pseudomorphic Mg/Nb(100) (film thickness 1 ML) was studied in r2SCAN+rVV10, where its Φ equals 3.40 eV, its shortest distance between the first layer and substrate Nb atoms equals 3.00 Å, its net Bader charge per atom of the first layer equals 1.13 e and its magnitude of the Hirshfeld spin population N↑ − N↓ per atom in the top layer equals 0.00 Bohr magnetons.

Within r2SCAN on r2SCAN+rVV10 geometries, a surface Al atom (bonded to 6 Al, and to F of the adsorbate; 0.4 Å above the adsorbate-free surface's top heavy atom) beside adsorbed atomic F on bare Al(111) (coverage 0.91 per nm²) is found to have a Bader effective charge of aluminum in the ground state of 1.02 e and a q_Bader(Al) with the core hole (hole charge included) of -0.14 e.

P migration by the interstitial mechanism in HfO2 [Pca21] (path: the lowest for long-range travel along one line, charge -1) was studied in r²SCAN (remark: a rival form or path lies close; not checked against measurements), where its energy barrier to migration with the cell volume changed hydrostatically by -1.5% equals 0.658 eV, its energy barrier to migration with the cell volume changed hydrostatically by +1.5% equals 0.751 eV, its activation energy for migration with uniaxial stress along [100] giving -1% strain equals 0.663 eV and its activation energy for migration with uniaxial stress along [100] giving +1% strain equals 0.750 eV.

Within transition-state theory on rev-vdW-DF2//r2SCAN+rVV10, tetrakis(dimethylamido)molybdenum adsorbed on Ru(0001) (clean surface) (in-plane cell area 1.01 nm², pressure of the gas 10 Pa) (remark: this method missed its lab check on desorption; crowded by its periodic images) is found to have a log10 θeq of the intact molecule at 250 °C, neglecting reactions of 0.0.

An O atom (bonded to 3 Ga; 2.70 Å from the defect) at an O vacancy (charge +2; the missing O was bonded to 2 In and 1 Zn; nearest metals In at 2.2 Å, Ga at 2.4 Å, Zn at 2.7 Å, Ga at 3.0 Å and In at 3.0 Å) in InGaZnO4 in the amorphous state was studied in r²SCAN (remark: not checked against measurements; a learned potential made the glass; without the cell's charged background, about 0.2 eV higher per unit of positive charge; with the core hole its sign may differ), where its initial-state O 1s binding energy relative to the average for oxygen in the defect-free film equals 0.33 eV and its initial-state chemical shift of the O 1s XPS binding energy from the same atom's defect-free value equals -0.13 eV.

a periodic stack of TiO2 and SiO2 (101) layers sharing one rutile lattice (1/1 cation-plane sequence, zero-stress P21 structure, undistorted rutile reference frame) was studied in r2SCAN+rVV10 (remark: not checked against measurements), where its a equals 4.317 Å, its unit cell parameter b equals 4.378 Å, its unit cell parameter c equals 2.854 Å, its volume per formula unit equals 26.97 Å3 and its largest deviation of α, β or γ from 90° equals 0.7 deg.

Within r²SCAN, a native oxygen interstitial paired with hafnium incorporated on the silicon sublattice (O_i–Hf_Si) in alpha-quartz silica (q = 0) (remark: such values missed their lab check) is found to have an O 1s BE shift vs. defect-free bulk in the initial-state approximation (single atom 2.9 Å from the defect centre, higher-valued of 2 environments at this distance) of 0.28 eV, an initial-state Si 2p core-level binding energy shift relative to the pristine crystal for an atom 2.9 Å from the defect center of -0.28 eV, an initial-state O 1s core-level binding energy shift relative to the pristine crystal for an atom 3.0 Å from the defect center of 0.02 eV, an initial-state O 1s core-level binding energy shift relative to the pristine crystal for an atom 3.4 Å from the defect center of 0.11 eV, an initial-state O 1s core-level binding energy shift relative to the pristine crystal for an atom 3.7 Å from the defect center of 0.05 eV and an initial-state Si 2p core-level binding energy shift relative to the pristine crystal for an atom 3.9 Å from the defect center of 0.08 eV.

Within ωB97M(2)//PBE0-D3(BJ), the gas-phase reaction Ru(allyl)2 → Ru(allyl) + allyl (remark: not checked against measurements; a ground state's spin is unsure) is found to have a reaction enthalpy for bond cleavage at 298 K of 343.4 kJ mol⁻¹.